Computed values

| formula | symmetry | system | method | remark | b(⁹¹Zr) (axial hf coupling, A∥ = a + 2b) [MHz] |
|---|---|---|---|---|---|
| monoclinic zirconium dioxide | P2_1/c | complex formed by a strontium-for-zirconium substitution and a niobium-for-zirconium substitution, charge 0, spin 1/2, about C1 symmetry, nucleus: Zr with 7 O at 2.03 to 2.25 Å, 3.12 Å from the atom with the most spin | r²SCAN on HSE06 geometries | this charge is never the stable one; the isotropic part lacks core polarization; in a test radical the isotropic part was over 25% off the all-electron value | 0.23 |